r²SCAN+rVV10 predicts that the etch step (*O)3SiCl + HF(g) + NH3(g) → (*O)3SiF + HCl(g) + NH3(g) (HF replacing Cl, with NH3 as the proton's relay) on α-cristobalite SiO2(101) slab terminated with Cl at an areal density of 4.9 nm⁻² (1.63 nm² cell) (remark: not checked against measurements) has a co-adsorption energy of both molecules before reaction (negative if bound) of -1.08 eV and a reaction energy (from the separated reactants to the separated products) of -0.55 eV.